DFT results

r2SCAN run on zinc-blende GaSb in F-43m finished: Sb–Ga interatomic distance (4 closest Ga neighbours) = 2.66 Å, radial force constant kr between Sb and each of its 4 nearest Ga neighbours = 5.1 eV/Å²
HSE06 run on GaP, Sb substituting for P, charge-neutral finished: Sb–Ga interatomic distance (4 closest Ga neighbours) = 2.54 Å, radial force constant kr between Sb and each of its 4 nearest Ga neighbours = 7.7 eV/Å²